Within DFT (PBEsol), the (001) face of intermetallic MnAu$_2$ [I4/mmm] (8.6 Å slab) is found to have a surface energy of 1.63 J/m².
Within DFT (PBE), the (11$\bar{2}$0) face of intermetallic CoCu [P$\bar{6}$m2] (6.1 Å slab) (remark: doubtful: it includes the strain energy of another functional's geometry) is found to have a surface energy of 2.36 J/m².
The (110) face of intermetallic Li$_2$LuIn [Fm$\bar{3}$m] (9.6 Å slab) was studied in DFT (PBE), where its surface energy equals 0.92 J/m².
The (010) face of cobalt copper silicide CoCuSi$_2$ [Pmc2$_1$] (17.0 Å slab) was studied in PET-OMat-S (machine-learned potential), where its surface energy equals 1.46 J/m².
Within WC, the (001) face of face-centered cubic Li (19.4 Å slab) (remark: doubtful: it includes the strain energy of another functional's geometry) is found to have a surface energy of 0.50 J/m².
The (110) face of L21 CrCo$_2$Al (4.0 Å slab) was studied in PET-OMat-S (machine-learned potential), where its surface energy equals 2.21 J/m².
The (100) surface of LiAg3Cl4 [C2/m] (19.1 Å film) was studied in PET-MAD-S 1.6 (machine-learned potential), where its surface energy equals 0.38 J/m².
Within AM05, the (110) face of intermetallic SrAg$_2$ [Imma] (8.2 Å slab) (remark: doubtful: it includes the strain energy of another functional's geometry) is found to have a surface energy of 0.91 J/m².
Within MACE-MPA-0 (machine-learned potential), the (11$\bar{2}$0) face of intermetallic NiCoPd [P3m1] (3.9 Å slab) is found to have a surface energy of 1.85 J/m².
The (110) face of rock-salt PbSe (10.9 Å slab) was studied in DFT (PBE), where its surface energy equals 0.41 J/m².
The (010) surface of FeCoB2 [Amm2] (5.7 Å film) was studied in MACE-MPA-0 (machine-learned potential), where its surface energy equals 2.56 J/m².
Within DFT-LDA, the (11-20) surface of Al4P3As [R3m] (3.9 Å film) (remark: doubtful: it includes the strain energy of another functional's geometry) is found to have a surface energy of 0.86 J/m².
Within DFT (PBE), the (110) face of intermetallic TlIn [Imma] (11.3 Å slab) is found to have a surface energy of 0.26 J/m².
Within PET-MAD-S 1.6 (machine-learned potential), the (110) face of intermetallic TaNb$_3$ [Fm$\bar{3}$m] (4.7 Å slab) is found to have a surface energy of 2.35 J/m².
Within PET-OMat-S (machine-learned potential), the (001) surface of MgPt2Al [P21] (14.9 Å film) is found to have a surface energy of 1.18 J/m².
The (10-10) surface of V2AlC MAX phase [P63/mmc] (7.6 Å film) was studied in DFT-LDA (remark: doubtful: it includes the strain energy of another functional's geometry), where its surface energy equals 3.53 J/m².
Within AM05, the (11$\bar{2}$0) face of AlB2-type ScB$_2$ (9.4 Å slab) (remark: doubtful: it includes the strain energy of another functional's geometry) is found to have a surface energy of 3.41 J/m².
The (010) face of scandium gallium aluminum nitride ScGaAlN$_3$ [Imm2] (4.3 Å slab) was studied in RPBE (remark: doubtful: it includes the strain energy of another functional's geometry), where its surface energy equals 0.59 J/m².
Within DFT (PBEsol), the (11$\bar{2}$0) face of Si$_2$CGe [P3m1] (5.1 Å slab) is found to have a surface energy of 0.72 J/m².
The (110) face of rock-salt SnAs [Fm$\bar{3}$m] (6.1 Å slab) was studied in DFT (PBEsol), where its surface energy equals 0.72 J/m².
Within DFT (PBEsol), the (101) face of copper oxide CuO [P4$_2$/mmc] (5.1 Å slab) is found to have a surface energy of 0.63 J/m².
The (100) surface of Cu3Se2 [P-421m] (12.5 Å film) was studied in MACE-MPA-0 (machine-learned potential), where its surface energy equals 0.84 J/m².
The (11$\bar{2}$0) face of intermetallic MoRh [P$\bar{6}$m2] (5.5 Å slab) was studied in DFT (PBE) (remark: doubtful: it includes the strain energy of another functional's geometry), where its surface energy equals 2.63 J/m².
The (110) face of MoGeSi [I4mm] (11.6 Å slab) was studied in DFT (PBE), where its surface energy equals 1.91 J/m².